gaseous WO2Et2 (name: diethyldioxotungsten) was studied in binary-encounter-Bethe (BEB) theory on Hartree-Fock orbitals with an ωB97M-V threshold (remark: not checked against measurements; Hartree-Fock's electronic state may differ from DFT's), where its electron-impact ionization rate coefficient (Maxwellian electrons, kT = 2 eV) equals 1.8e-16 m³/s, its electron-impact ionization rate coefficient (Maxwellian electrons, kT = 3 eV) equals 1.9e-15 m³/s, its electron-impact ionization rate coefficient (Maxwellian electrons, kT = 5 eV) equals 1.6e-14 m³/s and its electron-impact ionization rate coefficient (Maxwellian electrons, kT = 10 eV) equals 9.8e-14 m³/s. gaseous RuCp(SiH3)(CO) (name: carbonyl(cyclopentadienyl)(silyl)ruthenium) was studied in binary-encounter-Bethe (BEB) theory on Hartree-Fock orbitals with an ωB97M-V threshold (remark: not checked against measurements; Hartree-Fock's electronic state may differ from DFT's), where its electron-impact ionization rate coefficient (Maxwellian electrons, kT = 2 eV) equals 9.1e-16 m³/s, its electron-impact ionization rate coefficient (Maxwellian electrons, kT = 3 eV) equals 5.9e-15 m³/s, its electron-impact ionization rate coefficient (Maxwellian electrons, kT = 5 eV) equals 3.3e-14 m³/s and its electron-impact ionization rate coefficient (Maxwellian electrons, kT = 10 eV) equals 1.6e-13 m³/s. Within binary-encounter-Bethe (BEB) theory on Hartree-Fock orbitals with an ωB97M-V threshold, gaseous SiFCl (name: chlorofluorosilylene) (remark: not checked against measurements) is found to have an electron-impact ionization rate coefficient (Maxwellian electrons, kT = 2 eV) of 1.4e-16 m³/s, an electron-impact ionization rate coefficient (Maxwellian electrons, kT = 3 eV) of 1.2e-15 m³/s, an electron-impact ionization rate coefficient (Maxwellian electrons, kT = 5 eV) of 8.6e-15 m³/s and an electron-impact ionization rate coefficient (Maxwellian electrons, kT = 10 eV) of 4.6e-14 m³/s. gaseous SiCl2(NH2) (name: amidodichlorosilicon) was studied in binary-encounter-Bethe (BEB) theory on Hartree-Fock orbitals with an ωB97M-V threshold (remark: not checked against measurements), where its electron-impact ionization rate coefficient (Maxwellian electrons, kT = 2 eV) equals 3.5e-16 m³/s, its electron-impact ionization rate coefficient (Maxwellian electrons, kT = 3 eV) equals 2.5e-15 m³/s, its electron-impact ionization rate coefficient (Maxwellian electrons, kT = 5 eV) equals 1.6e-14 m³/s and its electron-impact ionization rate coefficient (Maxwellian electrons, kT = 10 eV) equals 8.1e-14 m³/s.